First-principles data

With PBEsol+D3(BJ), we obtain for As_Se in selenium (P3121) (site fraction 1/27) (remark: doubtful: it includes the strain energy of another functional's geometry) an energy of substitution of 0.07 eV.

Calculations on Cu_Ni in Y2PdNiBi2 (R3m) (site fraction 1/4) with r²SCAN yield an energy of substitution of 0.84 eV.